Computed values

Q: What does r2SCAN+U give for Cr2GaO6 in P42/mnm?
A: The unscreened Drude plasma energy is 1.40 eV, the smallest principal value of unscreened ħω_p is 1.30 eV, the lowest plasmon frequency is 10.12 eV, the total solar absorptance of an opaque surface is 69 %, the visible light transmittance of a 10 nm film is 84 % and the energy width ΔE of the hyperbolic window is 0.00 eV.